## Ni$_2$Ge$_3$O$_8$ (#12)
r2SCAN+U results
magnetization M: 0.00 Bohr magnetons per atom

## Mg$_2$TeS (#122)
r2SCAN+rVV10 results
magnetization M: 0.00 Bohr magnetons per atom

## intermetallic ScPd$_5$Al$_2$ (#139)
r2SCAN meta-GGA results
magnetization M: 0.00 Bohr magnetons per atom

## C$_3$N$_3$Cl$_3$ (#15)
r2SCAN+D4 results
magnetization M: 0.00 Bohr magnetons per atom